DFT results

[r2SCAN] InFeO₄ (P2₁/c), on the lattice of RuInO4: magnetic moment = 0.5 μB/atom
[PBE+U] Fe₈Ti₄Eu (I4/mmm): magnetic moment = 0.2 μB/atom
[LAK] CrOF2 (P4/mmm) (remark: not the ground state): magnetic moment = 0.5 μB/atom
[PBEsol+U] Mn₂HfBa₃O₉ (P-3m1), +1.5% shear strain between [0001] and [11-20]: magnetic moment = 0.0 μB/atom
[HSE06] SnCr₂CuO₆ (R3): magnetic moment = 0.5 μB/atom
[r2SCAN] hexagonal GaMn₃: magnetic moment = 2.7 μB/atom; vs experiment: saturation moment per atom = 0.015 μB (Ni3Sn type (D0_19), 0 K, from saturation magnetization)
[r²SCAN+SOC] Hf2MoMn3 (R-3m) (remark: doubtful): magnetic moment = 0.7 μB/atom
[rSCAN] PdNi2 (P-3m1), -0.75% biaxial strain in the (0001) plane: magnetic moment = 0.6 μB/atom
[PBEsol] NpN (P6₃mc): magnetic moment = 2.0 μB/atom; vs experiment: NpN (NaCl type, Fm-3m): saturation moment per atom = 0.7 μB (extrapolated to 0 K)
[PBEsol] Pd₅Ni₂ (C2/m): magnetic moment = 0.5 μB/atom
[PBEsol] GaCo₆MgC₂ (Fm-3m), +3% uniaxial strain along [111], other dimensions held: magnetic moment = 0.1 μB/atom
[LDA] SnAlFe (I4mm): magnetic moment = 0.3 μB/atom
[r2SCAN] Cu2Sb-type AlMnGe (P4/nmm), -1.5% biaxial strain in the (001) plane: magnetic moment = 0.7 μB/atom; vs experiment: unstrained AlMnGe (Cu2Sb type, P4/nmm): saturation moment per atom = 0.567 μB
[B3LYP] NiSn₂F₆ (P-3), spins ferromagnetic: magnetic moment = 0.2 μB/atom
[PBEsol] PdCo₂Fe₂Ni₂ (Cm), R3m order with 0% unlike pairs: magnetic moment = 1.4 μB/atom
[r2SCAN] Ni₂Co (C2/m), -1% uniaxial strain along [010]: magnetic moment = 1.1 μB/atom